crystal  space group  method  result
LaZn2PN4  I-42m, No. 121  r²SCAN shifted to the HSE06 gap  onset of direct absorption at 1 per μm 3.87 eV; theoretical onset above band gap 0.66 eV; onset of direct absorption at 10 per μm 4.48 eV; direct absorption at 589 nm 0.00 per μm; efficiency of an ideal solar cell 0.5 μm thick by direct absorption 0.2 %
BaPdAl  P213, No. 198  r²SCAN  mean Bader charge (Ba) 1.22 e; mean Bader charge (Pd) -2.23 e; mean Bader charge (Al) 1.02 e
(H3O)HSO4  P212121, No. 19  r²SCAN+rVV10  mean Bader charge (H) 0.68 e; mean Bader charge (S) 4.07 e; mean Bader charge (O) -1.36 e
Rb2PbCl2F4  I4/mmm  r²SCAN+rVV10 shifted to the HSE06 gap  onset of direct absorption at 1 per μm 4.64 eV; theoretical onset above band gap 0.24 eV; onset of direct absorption at 10 per μm 5.15 eV; direct absorption at 589 nm 0.00 per μm; efficiency of an ideal solar cell 0.5 μm thick by direct absorption 0.0 %
YPt2Ga  P63/mmc  r²SCAN  unscreened plasma energy of free electrons 4.99 eV; least unscreened plasma energy over polarisations 4.19 eV; lowest plasmon 13.67 eV; plasmonic quality −ε1/ε2 at 633 nm 0.40; sunlight absorbed by an opaque piece 39 %; daylight through a 10 nm film 36 %
Cd2RhO4  Pbam, No. 55  HSE  sizes of the largest moments within atomic spheres (Rh) 0.59 μB
FeSbO2At  P21/m, No. 11  r²SCAN+rVV10 shifted to the HSE06 gap  refractive index at long wavelengths 2.41; electronic permittivity 5.79; refractive index at 589 nm 2.61; birefringence at long wavelengths 0.093; birefringence at 589 nm 0.849; onset of direct absorption at 1 per μm 1.85 eV
BaMg4In2  P42/mnm, No. 136  r²SCAN  formation energy -0.26 eV/atom